Computed values

amorphous Hf2Si2O5N2, reaction Hf-N + HF → Hf-F + H-N of one molecule with one Hf-N bond, at one 2.21 Å bond picked for a low transition state, with the attacked Hf bonded to 3 O and 4 N, and the leaving N to 2 Si and 2 Hf at angles of 94°, 94° and 142° to the bond by PBE0-D3(BJ) on r2SCAN+rVV10 geometries (remark: a learned potential made the glass) => theoretical band gap at Γ of the host cell before the molecule is added 4.85 eV
Si2N2O with an amorphous structure, reaction Si-O + NH3 → Si-NH2 + H-O of one molecule with one Si-O bond, for a single site chosen for its low-energy product, bond length 1.67 Å, the Si under attack bound to 2 O and 2 N and the departing O to 2 Si at 89° to that bond by PBE0-D3(BJ) on r2SCAN+rVV10 geometries (remark: a learned potential made the glass) => theoretical band gap at Γ of the host cell before the molecule is added 4.96 eV, theoretical reactant-state energy gap of the cell at the Gamma point (molecule alongside) 5.04 eV, theoretical Γ-point band gap of the product supercell 4.99 eV
SrTiO3 with an amorphous structure, reaction Ti-O + H2O → Ti-OH + H-O of one molecule with one Ti-O bond, one scissile bond of 1.96 Å chosen for a low-energy product, 5 O around the attacked Ti, 2 Ti and 1 Sr around the leaving O at 103° and 121° to the scissile bond by PBE0-D3(BJ) on r2SCAN+rVV10 geometries (remark: a learned potential made the glass; the attacked bond doesn't fully break) => theoretical gamma-point energy gap of the simulation cell at the TS geometry 5.62 eV, theoretical Γ-point band gap of the product supercell 5.56 eV
borophosphosilicate glass (Si28B6P4O75, B:P:Si = 3:2:14), reaction P-O + NH3 → P-NH2 + H-O of one molecule with one P-O bond, attack at P with 4 O nearest neighbors, breaking a typical 1.58 Å bond to O, which has 1 B and 1 P as neighbors and a bond angle of 140° by r2SCAN+rVV10 (remark: the glass is a bond-switching model) => theoretical band gap at Γ of the host cell before the molecule is added 5.78 eV, theoretical reactant-state energy gap of the cell at the Gamma point (molecule alongside) 5.66 eV, theoretical gamma-point energy gap of the simulation cell at the TS geometry 4.72 eV, theoretical Γ-point band gap of the product supercell 5.69 eV
Si30B8O72 glass (a borosilicate with cation ratio B:Si = 4:15), reaction B-O + HF → B-F + H-O of one molecule with one B-O bond, single site picked for low TS energy, d(B–O) = 1.37 Å, attacked B coordination 3 O, leaving O coordination 1 B + 1 Si, ∠B–O–Si = 125° by PBE0-D3(BJ) on r2SCAN+rVV10 geometries (remark: the glass is a bond-switching model) => theoretical band gap at Γ of the host cell before the molecule is added 8.24 eV, theoretical reactant-state energy gap of the cell at the Gamma point (molecule alongside) 8.23 eV
amorphous AlN, reaction Al-N + HCl → Al-Cl + H-N of one molecule with one Al-N bond, at one 1.86 Å bond picked for a low transition state and for a low product, with the attacked Al bonded to 4 N, and the leaving N to 4 Al at angles of 86°, 107° and 162° to the bond by PBE0-D3(BJ) on r2SCAN+rVV10 geometries (remark: a learned potential made the glass; the molecule falls apart with no barrier; the attacked bond doesn't fully break) => theoretical Γ-point band gap of the product supercell 4.32 eV
hydrogenated amorphous silicon carbon nitride (SiCN:H) with 39 at.% H (model composition Si36N22C28H54), reaction Si-H + H2O → Si-OH + H2 of one molecule with one Si-H bond, one site selected for low TS energy, d(Si–H) = 1.49 Å, attacked Si with 1 H, 2 N and 1 C neighbors, leaving H with 1 Si by r2SCAN+rVV10 (remark: the glass is a bond-switching model) => theoretical band gap at Γ of the host cell before the molecule is added 3.94 eV, theoretical reactant-state energy gap of the cell at the Gamma point (molecule alongside) 3.83 eV, theoretical gamma-point energy gap of the simulation cell at the TS geometry 3.08 eV, theoretical Γ-point band gap of the product supercell 4.01 eV
MgAl2O4 with an amorphous structure, reaction Mg-O + H2O → Mg-OH + H-O of one molecule with one Mg-O bond, for one 1.97 Å bond chosen for a low-energy transition state, attacked Mg bonded to 5 O, leaving O bonded to 1 Al and 2 Mg at 94° and 137° to that bond by PBE0-D3(BJ) on r2SCAN+rVV10 geometries (remark: a learned potential made the glass; the molecule falls apart with no barrier; the attacked bond doesn't fully break) => theoretical Γ-point band gap of the product supercell 5.85 eV
TiO2 with an amorphous structure, reaction Ti-O + H2O → Ti-OH + H-O of one molecule with one Ti-O bond, one bond selected for low ETS, r = 1.92 Å, CN(attacked Ti) = 5 O, CN(leaving O) = 3 Ti, θ(Ti–O–Ti) = 105° and 114° relative to the bond by PBE0-D3(BJ) on r2SCAN+rVV10 geometries (remark: a learned potential made the glass) => theoretical band gap at Γ of the host cell before the molecule is added 4.96 eV, theoretical reactant-state energy gap of the cell at the Gamma point (molecule alongside) 4.98 eV
phosphosilicate glass with one P to eight Si (modelled as Si32P4O74), reaction Si-O + HBr → Si-Br + H-O of one molecule with one Si-O bond, at one 1.63 Å bond picked for a low transition state, with the attacked Si bonded to 4 O, and the leaving O to 2 Si at an angle of 126° to the bond by r2SCAN+rVV10 (remark: the glass is a bond-switching model) => theoretical band gap at Γ of the host cell before the molecule is added 5.94 eV, theoretical reactant-state energy gap of the cell at the Gamma point (molecule alongside) 4.98 eV
Sc2O3 with an amorphous structure, reaction Sc-O + H2O → Sc-OH + H-O of one molecule with one Sc-O bond, at one 2.11 Å bond picked for a low transition state and for a low product, with the attacked Sc bonded to 6 O, and the leaving O to 4 Sc at angles of 101°, 104° and 113° to the bond by PBE0-D3(BJ) on r2SCAN+rVV10 geometries (remark: a learned potential made the glass; the attacked bond doesn't fully break) => theoretical gamma-point energy gap of the simulation cell at the TS geometry 5.91 eV, theoretical Γ-point band gap of the product supercell 6.01 eV
amorphous Ta2O5, reaction Ta-O + NH3 → Ta-NH2 + H-O of one molecule with one Ta-O bond, at one 2.02 Å bond picked as typical, with the attacked Ta bonded to 6 O, and the leaving O to 2 Ta at an angle of 167° to the bond by PBE0-D3(BJ) on r2SCAN+rVV10 geometries (remark: a learned potential made the glass) => theoretical band gap at Γ of the host cell before the molecule is added 5.48 eV, theoretical reactant-state energy gap of the cell at the Gamma point (molecule alongside) 5.47 eV
amorphous Zr2Al2O7, reaction Al-O + HF → Al-F + H-O of one molecule with one Al-O bond, at one 2 Å bond picked as typical, with the attacked Al bonded to 6 O, and the leaving O to 2 Al and 1 Zr at angles of 98° and 126° to the bond by PBE0-D3(BJ) on r2SCAN+rVV10 geometries (remark: a learned potential made the glass; the molecule falls apart with no barrier) => theoretical Γ-point band gap of the product supercell 5.85 eV
amorphous HfO2, reaction Hf-O + CH3OH → Hf-OCH3 + H-O of one molecule with one Hf-O bond, at one 2.25 Å bond picked for a low product, with the attacked Hf bonded to 6 O, and the leaving O to 3 Hf at angles of 106° and 140° to the bond by PBE0-D3(BJ) on r2SCAN+rVV10 geometries (remark: a learned potential made the glass) => theoretical band gap at Γ of the host cell before the molecule is added 6.44 eV
In2O3 with an amorphous structure, reaction In-O + HF → In-F + H-O of one molecule with one In-O bond, single site chosen for a low-energy product: bond length 2.05 Å, In under attack bound to 5 O, departing O bound to 3 In with angles of 100° and 141° to that bond by r2SCAN+rVV10 (remark: a learned potential made the glass) => theoretical band gap at Γ of the host cell before the molecule is added 1.03 eV
a-SiO2 (1 OH per 6 Si, Si36O75H6 supercell), reaction Si-OH + H2O → Si-OH + H2O of one molecule with one Si-OH bond, attack at Si with 4 O nearest neighbors, breaking a typical 1.6 Å bond to O, which has 1 H and 1 Si as neighbors and a bond angle of 126° by PBE0-D3(BJ) on r2SCAN+rVV10 geometries (remark: the glass is a bond-switching model) => theoretical band gap at Γ of the host cell before the molecule is added 8.18 eV, theoretical reactant-state energy gap of the cell at the Gamma point (molecule alongside) 7.99 eV, theoretical gamma-point energy gap of the simulation cell at the TS geometry 7.96 eV, theoretical Γ-point band gap of the product supercell 8.18 eV
SiO2 with an amorphous structure, reaction Si-O + HF → Si-F + H-O of one molecule with one Si-O bond, one scissile bond of 1.63 Å selected for a low-lying transition state, with 4 O around the target Si and 2 Si around the leaving O, whose other bond is at 125° to it by PBE0-D3(BJ) on r2SCAN+rVV10 geometries (remark: a learned potential made the glass) => theoretical band gap at Γ of the host cell before the molecule is added 8.24 eV, theoretical reactant-state energy gap of the cell at the Gamma point (molecule alongside) 8.24 eV, theoretical gamma-point energy gap of the simulation cell at the TS geometry 8.19 eV, theoretical Γ-point band gap of the product supercell 8.26 eV
Si-rich hydrogenated amorphous silicon nitride (a-SiN:H, 13 at.% H, Si52N56H16 supercell), reaction Si-H + HF → Si-F + H2 of one molecule with one Si-H bond, H bound to 1 Si is displaced from Si with 1 H and 3 N ligands, at a single representative 1.47 Å bond by PBE0-D3(BJ) on r2SCAN+rVV10 geometries (remark: the glass is a bond-switching model) => theoretical band gap at Γ of the host cell before the molecule is added 4.09 eV, theoretical reactant-state energy gap of the cell at the Gamma point (molecule alongside) 4.07 eV, theoretical gamma-point energy gap of the simulation cell at the TS geometry 4.08 eV, theoretical Γ-point band gap of the product supercell 4.09 eV
amorphous SiC:H with a hydrogen content of 42 at.% (simulation cell Si40C44H60), reaction Si-H + HCl → Si-Cl + H2 of one molecule with one Si-H bond, at one 1.49 Å bond picked for a low transition state and for a low product, with the attacked Si bonded to 1 H and 3 C, and the leaving H to 1 Si by r2SCAN+rVV10 (remark: the glass is a bond-switching model) => theoretical band gap at Γ of the host cell before the molecule is added 3.16 eV, theoretical reactant-state energy gap of the cell at the Gamma point (molecule alongside) 3.14 eV, theoretical gamma-point energy gap of the simulation cell at the TS geometry 2.98 eV, theoretical Γ-point band gap of the product supercell 3.15 eV
Si36F8O68 model of FSG (SiOF) containing 7 atom % F, reaction Si-F + NH3 → Si-NH2 + HF of one molecule with one Si-F bond, at one 1.58 Å bond picked for a low transition state, with the attacked Si bonded to F at 1.58, O at 1.60, O at 1.61 and O at 1.62 Å, and the leaving F to Si at 1.58 Å, the 2nd of 2 such by PBE0-D3(BJ) on r2SCAN+rVV10 geometries (remark: the glass is a bond-switching model; the highest of 2 saddles) => theoretical gamma-point energy gap of the simulation cell at the TS geometry 8.22 eV
ZrO2 with an amorphous structure, reaction Zr-O + NH3 → Zr-NH2 + H-O of one molecule with one Zr-O bond, one bond selected for low ETS, r = 2.02 Å, CN(attacked Zr) = 6 O, CN(leaving O) = 3 Zr, θ(Zr–O–Zr) = 130° and 132° relative to the bond by PBE0-D3(BJ) on r2SCAN+rVV10 geometries (remark: a learned potential made the glass) => theoretical band gap at Γ of the host cell before the molecule is added 6.01 eV, theoretical reactant-state energy gap of the cell at the Gamma point (molecule alongside) 5.86 eV
SiBCN glass (H atomic fraction 8%, model stoichiometry Si28B24N54C8H10), reaction B-C + H2O → B-OH + H-C of one molecule with one B-C bond, at one 1.64 Å bond picked for a low transition state and for a low product, with the attacked B bonded to 1 N and 2 C, and the leaving C to 2 B and 2 Si at angles of 91°, 117° and 121° to the bond by PBE0-D3(BJ) on r2SCAN+rVV10 geometries (remark: the glass is a bond-switching model; this glass's gap and easiest reactions may be those of defects) => theoretical band gap at Γ of the host cell before the molecule is added 3.82 eV
hydrogenated amorphous silicon carbon nitride (SiCN:H) with 21 at.% H (model composition Si46N32C26H28), reaction Si-N + H2O → Si-OH + H-N of one molecule with one Si-N bond, one representative 1.81 Å bond, attacked Si coordinated by 3 N and 1 C, leaving N by 3 Si at 113° and 121° to that bond by PBE0-D3(BJ) on r2SCAN+rVV10 geometries (remark: the glass is a bond-switching model; this glass's gap and easiest reactions may be those of defects; the highest of 2 saddles) => theoretical gamma-point energy gap of the simulation cell at the TS geometry 4.64 eV
Al2O3 with an amorphous structure, reaction Al-O + HCl → Al-Cl + H-O of one molecule with one Al-O bond, single site chosen for a low-energy product: bond length 1.76 Å, Al under attack bound to 4 O, departing O bound to 3 Al with angles of 97° and 128° to that bond by PBE0-D3(BJ) on r2SCAN+rVV10 geometries (remark: a learned potential made the glass) => theoretical band gap at Γ of the host cell before the molecule is added 6.23 eV